## diffusion of the pair of substitutional B and a vacancy on Si sites along the Σ11 (113)[1-10] symmetric tilt grain boundary in fluorite CoSi2
r2SCAN results
remark: not checked against measurements
segregation energy relative to the same defect in bulk CoSi₂ (negative = favourable): -2.30 eV